{"formula": "half-Heusler ErAuPb", "xc": "DFT-r2SCAN", "heat of formation [eV atom⁻¹]": -0.81}
{"formula": "tetragonal intermetallic ZrAu8", "sg": "I4/mmm, no. 139", "xc": "DFT-r2SCAN", "heat of formation [eV atom⁻¹]": -0.18}
{"formula": "KPt3O6", "sg": "Cmmm", "xc": "DFT-r2SCAN", "heat of formation [eV atom⁻¹]": -0.80}
{"formula": "tetragonal intermetallic SrIrPtGa2", "sg": "P4/nmm, no. 129", "xc": "DFT-r2SCAN", "heat of formation [eV atom⁻¹]": -0.81}
{"formula": "orthorhombic Ac4PtSe3 (actinium platinum selenide)", "sg": "Cmmm, no. 65", "xc": "r2SCAN+rVV10", "heat of formation [eV atom⁻¹]": -1.92}
{"formula": "C10H6Cl4CuF2N2", "sg": "P-1", "xc": "r2SCAN+rVV10", "heat of formation [eV atom⁻¹]": -0.29}
{"formula": "hexagonal Tl5Mg3Br12 (thallium magnesium bromide)", "sg": "P-62m, no. 189", "xc": "r2SCAN+rVV10", "heat of formation [eV atom⁻¹]": -1.23}
{"formula": "hexagonal intermetallic BaAu2In", "sg": "P63/mmc, no. 194", "xc": "DFT-r2SCAN", "heat of formation [eV atom⁻¹]": -0.64}